{"formula": "tetragonal AlIr₂Mo", "sg": "P4/mmm", "case": "(110) surface plane, slab thickness = 8.0 Å", "xc": "rev-vdW-DF2", "remark": "doubtful: it includes the strain energy of another functional's geometry", "surface energy [J/m2]": 3.06}
{"formula": "tetragonal Al₅AgCo₄", "sg": "P4/mmm", "xc": "PET-OMat-S (machine-learned potential)", "remark": "without LO-TO splitting", "top optical phonon [cm-1]": 388}
{"formula": "tetragonal Al₃Co₂Rh", "sg": "P4/mmm", "case": "(110) surface plane, slab thickness = 6.1 Å", "xc": "DFT-HSE06", "remark": "doubtful", "net moment [μB/atom]": 0.41}
{"formula": "hexagonal Sn₃Ni₂IrLa₃", "sg": "P-62m", "case": "(10-10) surface plane, slab thickness = 6.4 Å", "xc": "DFT-HSE06", "remark": "doubtful: it includes the strain energy of another functional's geometry", "surface energy [J/m2]": 1.13}